Simulation summary

Compound  System  Method  Remark  Result
Al–F bond cleavage in adsorbed Al(CH3CH(CH2)CH3)F to give adsorbed Al(CH3CH(CH2)CH3) and F on Al/Ru-terminated RuAl(110)  -  rev-vdW-DF2  this method missed its lab check; the top lies below the separated reactants or products  forward activation barrier from the adsorbed reactant 0.52 eV
the reaction MoCp2Cl2* → MoCpCl2* + (Cp)* on Mo(110) precovered with 1.7 (Cp) per nm²  1.75 nm² cell  RPBE//rev-vdW-DF2  an adsorbed state may be short-lived; the path may rise further; only an estimate, as no saddle converged  forward activation barrier from the adsorbed reactant 0.70 eV
the reaction Ir(EtCp)(chd)* → Ir(cyclo[C(CHCH3)CHCHCHCH])(chd)* + H* on Ir(111) precovered with 5.6 NH per nm²  1.61 nm² cell, chd: 1,3-cyclohexadiene  r2SCAN+rVV10//rev-vdW-DF2  the same calculation in rev-vdW-DF2 missed its lab check on clean surfaces' barriers; the layer rearranges into a lower form than its reference; the barrier may be too high, as the path starts above the reactants' lowest state; counts from the reactant's rearranged layer; the top may be too high, as its layer is in a higher form than the reactant's; the search may have missed a lower arrangement of the layer  forward activation barrier from the adsorbed reactant 1.31 eV
the reaction NiCl2* → NiCl* + Cl* on Ni/Si-terminated NiSi(111) precovered with 3.5 N(CH3)2 per nm²  1.16 nm² cell  RPBE//rev-vdW-DF2  the layer rearranges into a higher form than its reference, and a lower one may exist; it may split as it lands  forward activation barrier from the adsorbed reactant 0.35 eV
the reaction Al(CH3)2F* → Al(CH3)F* + CH3* on Rh(211)  -  rev-vdW-DF2  this method missed its lab check  forward activation barrier from the adsorbed reactant 0.00 eV; E_TS relative to the gas-phase reactant -2.34 eV
surface reaction CH3CH* → CH3C* + H* over θ-CuAl2(101) (Al/Cu termination)  -  rev-vdW-DF2  this method missed its lab check  forward activation barrier from the adsorbed reactant 1.15 eV
SiF3CH3* fragmentation step giving CH3* + SiF3* on an Pt(111) slab  -  r2SCAN+rVV10//rev-vdW-DF2  the same calculation in rev-vdW-DF2 missed its lab check  forward activation barrier from the adsorbed reactant 1.05 eV; E_TS relative to the gas-phase reactant 0.61 eV
elementary step CH2C(O)CHCCH* + * → CH2C(O)CHCC* + H* on NiAl(100) with Al termination  -  r2SCAN+rVV10//rev-vdW-DF2  the same calculation in rev-vdW-DF2 missed its lab check  forward activation barrier from the adsorbed reactant 1.32 eV
the reaction HfHCpCl* → HfHCl* + (Cp)* on Hf/N-terminated HfN(100)  -  RPBE//rev-vdW-DF2  close to its periodic image, so may depend on the cell's size; a much lower path may exist; DFT didn't follow the whole path  forward activation barrier from the adsorbed reactant 1.69 eV
reaction Ru(C6H6)(chd)* → Ru(cyclo[CCHCHCHCHCH])(chd)* + H* on Ru(10-15) precovered with 5.9 O per nm²  1.69 nm² cell, chd: 1,3-cyclohexadiene  RPBE//rev-vdW-DF2  the layer rearranges into a higher form than its reference, and a lower one may exist; an adsorbate's ring lies on the surface, and has nearly left its metal; the search may have missed a lower arrangement of the layer  forward activation barrier from the adsorbed reactant 0.58 eV
reaction NiCp(NO)* → Ni(NO)* + (Cp)* on Ni-terminated δ-Ni2Si(100) (axes b < a < c) precovered with 7.6 H per nm²  in-plane cell area 1.05 nm²  optB88-vdW//rev-vdW-DF2  the same calculation in rev-vdW-DF2 missed its lab check on clean surfaces' barriers; the layer rearranges into a higher form than its reference, and a lower one may exist; the barrier may be too high, as the path starts above the reactants' lowest state  forward activation barrier from the adsorbed reactant 1.58 eV
reaction SiCH3* → CH3* + Si* on Si-terminated NbSi2(10-12) precovered with 9.8 C per nm²  in-plane cell area 1.53 nm²  optB88-vdW//rev-vdW-DF2  the same calculation in rev-vdW-DF2 missed its lab check on clean surfaces' barriers; the surface itself rearranges; the layer rearranges into a lower form than its reference; the layer has a lower arrangement that the search missed; counts from the reactant's rearranged layer; the top may be too high, as its layer is in a higher form than the reactant's; the search may have missed a lower arrangement of the layer; may include a further rebuilding of the surface; the layer is metastable  forward activation barrier from the adsorbed reactant 1.73 eV
CHOH* → HCO* + H* over the clean Al-terminated D023-ZrAl3(110) surface  -  optB88-vdW//rev-vdW-DF2  the same calculation in rev-vdW-DF2 missed its lab check  forward activation barrier from the adsorbed reactant 0.66 eV
decomposition of SiH3N(CH3)2* to N(CH3)2* + SiH3* on PF3-covered Co/Si-terminated CoSi(100) at 4.3 PF3/nm²  in-plane cell area 1.17 nm²  optB88-vdW//rev-vdW-DF2  the same calculation in rev-vdW-DF2 missed its lab check on clean surfaces' barriers; an adsorbed state may be short-lived; only an estimate, as no saddle converged  forward activation barrier from the adsorbed reactant 2.22 eV
bond scission of adsorbed C2H5 that gives CH3* and CH2* on the Al-terminated (10-11) surface of Ni2Al3  -  RPBE//rev-vdW-DF2  -  forward activation barrier from the adsorbed reactant 1.94 eV
reaction C2H2* → 2 CH* on Ru/Si-terminated CsCl-type RuSi(110) precovered with 14.4 Si per nm²  in-plane cell area 0.97 nm²  rev-vdW-DF2  this method missed its lab check on clean surfaces' barriers; the surface itself rearranges; an adsorbed state may be short-lived; the barrier may be too high, as the path starts above the reactants' lowest state  forward activation barrier from the adsorbed reactant 1.89 eV; reverse activation energy relative to the separately adsorbed products 2.94 eV
Al(C2H5)3(ads) → Al(C2H5)2(ads) + C2H5(ads) on Al3Ti(110) (Al termination, Br precoverage 7.1 nm⁻²)  in-plane cell area 1.4 nm²  RPBE//rev-vdW-DF2  the surface itself rearranges; the layer has a lower arrangement that the search missed; the search may have missed a lower arrangement of the layer; may include a further rebuilding of the surface; only an estimate, as no saddle converged; the reactant is unbound in this method, so this means little  forward activation barrier from the adsorbed reactant 2.21 eV
iodine transfer from adsorbed SiBrI2 to the Si-terminated HfSi(210) surface (b < c < a setting) to form adsorbed SiBrI  -  rev-vdW-DF2  this method missed its lab check  forward activation barrier from the adsorbed reactant 0.06 eV
dissociation of adsorbed SiH3N(CH3)2 into adsorbed SiH2N(CH3)2 and H on O-covered, Si-terminated tetragonal WSi2(112) (12.9 O nm⁻²)  in-plane cell area 1.24 nm²  RPBE//rev-vdW-DF2  the surface itself rearranges; may include a further rebuilding of the surface  forward activation barrier from the adsorbed reactant 1.43 eV; coverage-induced shift of the transition-state energy from its clean-surface value, both relative to the gas phase 1.14 eV
reaction TiCpCl3* → TiCl3* + (Cp)* on Al-terminated γ-TiAl(110) precovered with 6.6 H per nm²  in-plane cell area 1.37 nm²  rev-vdW-DF2  this method missed its lab check on clean surfaces' barriers; the layer rearranges into a lower form than its reference; counts from the reactant's rearranged layer; the top may be too high, as its layer is in a higher form than the reactant's; DFT didn't follow the whole path  forward activation barrier from the adsorbed reactant 0.98 eV
the reaction Pt(CH3)3(Cp)* → Pt(CH2)(CH3)2(Cp)* + H* on Si-terminated PtSi(011) (axes b < a < c) precovered with 5.7 I per nm²  1.58 nm² cell  r2SCAN+rVV10//rev-vdW-DF2  the same calculation in rev-vdW-DF2 missed its lab check on clean surfaces' barriers; the surface itself rearranges  forward activation barrier from the adsorbed reactant 2.50 eV
the reaction Ni(tmeda)(C2H5)Cl* → Ni(tmeda)Cl* + C2H5* on Ni(111)  tmeda: tetramethylethylenediamine  RPBE//rev-vdW-DF2  the barrier may be too low, as DFT didn't follow the whole path  forward activation barrier from the adsorbed reactant 0.25 eV
Si(CH3)3(OH)* fragmentation step giving Si(CH3)3* + OH* on an W(110) slab  -  rev-vdW-DF2  this method missed its lab check  forward activation barrier from the adsorbed reactant 0.62 eV; E_TS relative to the gas-phase reactant -0.44 eV
reaction Sc(CH3NC(CH3)NCH2)Cp2* → ScCp2* + CH3NC(CH3)NCH2* on Sc/Si-terminated ScSi(010) (axes c < a < b)  -  RPBE//rev-vdW-DF2  an adsorbate's ring lies on the surface, and has nearly left its metal; only an estimate, as no saddle converged  forward activation barrier from the adsorbed reactant 0.82 eV
SiBr2Cl2* dissociation to SiBrCl2* and Br* on Mo/Si-terminated t-MoSi2(110)  -  RPBE//rev-vdW-DF2  the saddle has no imaginary mode on a rigid slab; the barrier may be too low, as DFT didn't follow the whole path  forward activation barrier from the adsorbed reactant 0.24 eV; E_TS relative to the gas-phase reactant -0.52 eV
SiH4* → SiH3* + H* over Si-terminated TaSi2(10-12) in the presence of 7.9 CH3O per nm²  in-plane cell area 1.53 nm²  r2SCAN+rVV10//rev-vdW-DF2  the same calculation in rev-vdW-DF2 missed its lab check on clean surfaces' barriers; the surface itself rearranges; the layer rearranges into a lower form than its reference; an adsorbed state may be short-lived; it may split as it lands; the layer has a lower arrangement that the search missed; counts from the reactant's rearranged layer; the top may be too high, as its layer is in a higher form than the reactant's; the search may have missed a lower arrangement of the layer; may include a further rebuilding of the surface  forward activation barrier from the adsorbed reactant 0.11 eV
the reaction Ta(CH3OH)(CH3O)3(NH)* → Ta(CH3O)3(NH)* + CH3OH* on N-terminated ε-TaN(10-11)  -  RPBE//rev-vdW-DF2  -  forward activation barrier from the adsorbed reactant 0.33 eV
Co(CO)3(NO)(ads) → Co(CO)3(ads) + NO(ads) on CoSi2(111) (Si termination, Cl precoverage 8.1 nm⁻²)  in-plane cell area 1.12 nm²  r2SCAN+rVV10//rev-vdW-DF2  the same calculation in rev-vdW-DF2 missed its lab check on clean surfaces' barriers; the surface itself rearranges; only an estimate, as no saddle converged  forward activation barrier from the adsorbed reactant 2.35 eV; E_TS relative to the gas-phase reactant 2.00 eV
SiH4* → SiH3* + H* elementary reaction on Si-terminated IrSi ((011) facet, axes b < a < c) with an Si precoverage of 7.6 per nm²  in-plane cell area 1.57 nm²  RPBE//rev-vdW-DF2  the reactant is unbound in this method, so this means little  forward activation barrier from the adsorbed reactant 0.32 eV
reaction Ti(N(CH3)2)4* → Ti(CH3NCH2)(N(CH3)2)3* + H* on Si-terminated C54-TiSi2(111) precovered with 5.5 I per nm²  in-plane cell area 1.82 nm²  r2SCAN+rVV10//rev-vdW-DF2  the same calculation in rev-vdW-DF2 missed its lab check on clean surfaces' barriers; the barrier may be too high, as the path starts above the reactants' lowest state  forward activation barrier from the adsorbed reactant 0.76 eV